Simulation summary

RaZnPF in #129, (101) surface, 7.6 Å film; HSE06 hybrid DFT; ionization potential 4.45 eV
CdTe (cadmium(II) telluride) in #61, (010) surface, 4.6 Å film; HSE06 hybrid DFT; computed smallest direct gap 2.993 eV [expt.: bulk CdTe (F-43m): band gap = 1.49 eV (300 K)]
In5P4As in I-4; DFT (PBEsol); hole mass (harmonic mean over directions) 0.083 m_e; shear modulus (Hill average) 31.54 GPa; Young's modulus (Hill average) 81.57 GPa; elastic constant C11 100.8 GPa; elastic constant C12 44.21 GPa
intermetallic BaPt2CuGa4 in #166, (10-10) surface, 4.9 Å film; DFT (PBEsol) (remark: doubtful); density of states within about 0.2 eV of the Fermi level 0.404 states/eV per atom
Y3TiGa12 in P4/mmm; r2SCAN meta-GGA; density of states within about 0.4 eV of the Fermi level 0.393 states/eV per atom
Sn2SiTeSe2S in #8; r2SCAN meta-GGA; mean electron effective mass 0.62 electron masses
Sn2PtS6 in C2/m; HSE06+D3; computed band gap 2.31 eV
chromium gold selenide (CrAuSe4) in #10, neutral gold monovacancy, 24-atom cell; WC (remark: doubtful); net spin moment of the cell 0.001 μB; largest spin moment on one atom 3.156 μB